TiSnS4 in P2/m by WC → density of states within about 0.2 eV of the Fermi level 0.176 states/eV per atom
Pt2Si3(0001) slab in No. 194, 18.1 Å film by PBEsol → density of states within about 0.2 eV of the Fermi level 0.305 states/eV per atom
L12 LaPd3 by r2SCAN → density of states within about 0.2 eV of the Fermi level 0.228 states/eV per atom, mean Fermi velocity 7.976 10⁵ m/s
Ta3B2 in P4/mbm, (100) surface, 12.4 Å film by r2SCAN → density of states within about 0.2 eV of the Fermi level 0.434 states/eV per atom